## BaPtGaSnGe (Aem2), 1 + 1 superlattice
OFR2 results
calculated band gap: 0.00 eV

## TaTi (P-6m2), 1 + 1 superlattice
HSE06 results
calculated band gap: 0.00 eV